## FeO6OsPb2(01-18) slab [R3, #146]
r2SCAN meta-GGA results
remark: may be polar
γ_surf: 0.89 J/m2

## 4H-GaN(10-10) slab
r2SCAN meta-GGA results
γ_surf: 2.17 J/m2

## CoMnZn2(001) slab [Immm, #71]
r2SCAN meta-GGA results
γ_surf: 1.84 J/m2

## GeTe(010) slab [Cmc21, #36]
r2SCAN+D4 results
γ_surf: 0.19 J/m2

## MoS2Se2W(102) slab [Pm, #6]
r2SCAN+rVV10 results
remark: may be polar
γ_surf: 0.97 J/m2

## Cd2HgMg4Sb16Zn(310) slab [I222, #23]
r2SCAN+rVV10 results
γ_surf: 0.64 J/m2

## Ca2OBr2 [Ibam], (211) surface
r2SCAN meta-GGA results
γ_surf: 0.40 J/m2

## AlAsGe8(01-18) slab [R3m, #160]
r2SCAN+rVV10 results
remark: may be polar
γ_surf: 1.27 J/m2